Calculated properties

At the r2SCAN+SOC level, the Y3RhPd2Sn3(10-10) surface (P-62m) (19.5 Å film) (remark: doubtful: it includes the strain energy of another functional's geometry) shows a surface energy per unit area of 1.37 J/m2. At the DFT (r2SCAN) level, the Cd2SSe(100) surface (Pmmn) (3.9 Å film) shows a mean NN distance of 2.507 Å, a film thickness measured between the outermost atomic centers of 2.554 Å and a shortest nearest-neighbor distance of 2.470 Å. According to DFT (r2SCAN), TmSeO3Cl (Pnma) has a magnetic moment per atom of 0.33 Bohr magnetons per atom. At the PBEsol+DMFT level, Sn incorporated on the Mn sublattice (5-fold site) in Mn4N3 (I4/mmm) (1 in 20) shows a largest local d moment surviving at long times in the paramagnet of 4.223 μ_B and a largest equal-time local magnetic moment of any d shell of 4.323 μ_B. At the DFT (PBEsol) level, a neutral Ir vacancy defect (4-fold site) in Mo2Ir3B5 (Imm2) (50-atom cell) shows a density of electronic states g(E) within roughly 0.4 eV on either side of the Fermi level of 0.360 states/eV per atom. According to DFT (r2SCAN), a neutral Ti vacancy defect in Ti2V11 (R-3m) (52-atom cell) has a mean outward relaxation of the nearest neighbours around the defect of 0.014 Å and a largest displacement magnitude among host-lattice atoms of 0.178 Å. At the DFT (PBEsol) level, the ZrNH(110) surface (F-43m) (8.8 Å film) shows a surface energy per unit area of 1.47 J/m2. At the DFT (PBEsol) level, neutral vanadium on the W site (site 1 of 2) in W2MoVTe8 (P3m1) (36-atom cell, from the pure elements) (remark: doubtful: it includes the strain energy of another functional's geometry) shows a defect formation enthalpy ΔH_f of -0.65 eV. At the optB88-vdW level, a neutral S vacancy defect in In4Se3S (P-3m1) (48-atom cell, from the pure elements) (remark: doubtful: it includes the strain energy of another functional's geometry) shows a defect formation enthalpy ΔH_f of 2.45 eV. At the hybrid DFT (HSE06) level, SrNi11AuB6 (Cm) shows a density of electronic states g(E) within roughly 0.4 eV on either side of the Fermi level of 0.331 states/eV per atom. At the r2SCAN+D3(BJ) level, a 2D form of HfS2Cl2 (C2/m) (2 layers) shows an E_vac − E_CBM of 4.21 eV. At the hybrid DFT (HSE06) level, PdAu3 (P63/mmc) shows a density of electronic states g(E) within roughly 0.2 eV on either side of the Fermi level of 0.242 states/eV per atom. According to hybrid DFT (HSE06), a neutral S-on-Ag antisite in AgMnTiS4 (Imma) (28-atom cell) has a density of electronic states g(E) within roughly 0.4 eV on either side of the Fermi level of 0.142 states/eV per atom, a degree of spin polarisation around E_F of 53.43 %, a net spin magnetisation per cell of 0.891 μ_B and a maximum atom-resolved spin moment of 3.772 μ_B. According to DFT (r2SCAN), In4SeS (C2/m) has a volumetric mass density of 6.097 g/cc, a mean NN distance of 2.828 Å, a lattice parameter along the a axis of 12.70 Å, a unit-cell parameter b of 4.055 Å, a cell length c of 12.06 Å and a lattice angle β of the conventional cell of 90.05 deg. At the vdW-DF3-opt2 level, W substituting for Ta in TiTa2Ru6Al3 (P-3m1) (12.5% W) shows a density of electronic states g(E) within roughly 0.4 eV on either side of the Fermi level of 0.435 states/eV per atom. According to DFT (r2SCAN), a neutral O vacancy defect in H4FeO2Br2 (C2/m) (36-atom cell, from the pure elements) (remark: doubtful) has a defect formation enthalpy ΔH_f of 3.22 eV. According to SCAN+rVV10, In4GaAs2Sb3 (Imm2) (remark: doubtful: it includes the strain energy of another functional's geometry) has a ΔE_f of -0.17 eV per atom. At the DFT (PBEsol) level, Cs2MgBr4 (I4/mmm) (remark: without LO-TO splitting) shows a highest Γ-point phonon frequency of 227 1/cm. According to EAM (force field), the PtNiAl2(110) surface (Fm-3m) (4.2 Å film) has a surface energy per unit area of 1.23 J/m2. At the DFT (PBEsol) level, Si incorporated on the Ge sublattice (9-fold site) in Sc3Ni4Ge4 (Immm) (1 in 12) shows a density of electronic states g(E) within roughly 0.4 eV on either side of the Fermi level of 0.556 states/eV per atom. According to DFT (r2SCAN), Ga incorporated on the Fe sublattice in a sheet of Fe2NiTe2 (1 in 8) has a density of electronic states g(E) within roughly 0.4 eV on either side of the Fermi level of 0.493 states/eV per atom, a degree of spin polarisation around E_F of -22.38 % and a maximum atom-resolved spin moment of 3.205 μ_B. At the BEEF-vdW level, N substituting for O (site 4 of 4) in Ba2Nb5O9 (P4/mmm) (1 in 18) (remark: doubtful: it includes the strain energy of another functional's geometry) shows a substitution energy of 2.61 eV. According to BLYP, CsC (Pnma) has a calculated widest DOS gap near the Fermi level E_F of 3.202 eV and a calculated HOMO-LUMO energy gap ΔE_HL of 3.202 eV. According to DFT (PBEsol), VTaC2 (C2/m) has a lowest optical-branch frequency at the BZ center (negative for an imaginary mode) of -77.75 1/cm.